| crystal | space group | functional | mean Bader basin volume (Ni) [Å³] | mean Bader basin volume (Nb) [Å³] | mean Bader basin volume (S) [Å³] |
|---|---|---|---|---|---|
| Nb4NiS8 | P63/mmc, No. 194 | r2SCAN | 10.3 | 12.9 | 21.3 |